We ran HSE06 on rhombohedral Na3AuTe2 [#167] and found that its calculated smallest valence-to-conduction band separation at the same k-point is 3.10 eV, its bandgap calculated with spin–orbit coupling (SOC) is 2.66 eV and its calculated minimum direct band gap with spin-orbit coupling is 2.95 eV.